Calculated properties

## RaPdO2 (Cmcm, orthorhombic), temperature: 300
Boltzmann equation in r2SCAN results
mean lattice thermal conductivity at 300 K by the Boltzmann equation in r2SCAN: 6.36 W/(m K)

## HfTaPb5Te (P4/nmm, tetragonal)
r2SCAN+rVV10 results
volume: 27.7 Å³ per atom